1. GdAg$_7$Mn$_7$InF$_{48}$ (P1): r2SCAN+U volume 13.1 Å³ per atom
2. In8Se7S5 (Imm2): r2SCAN+rVV10 density 5.16 g/cm³, energy above competing phases 19 meV/atom, cohesive energy 3.47 eV/atom
3. Er$_3$Zn$_4$Si$_4$ (C2/m): PBEsol (remark: 4f moments left out) magnetic moment 0.00 μB per atom
4. PbMn$_4$O$_9$ (C2/m): r2SCAN+U+rVV10 density 5.13 g/cm³, energy above competing phases 45 meV/atom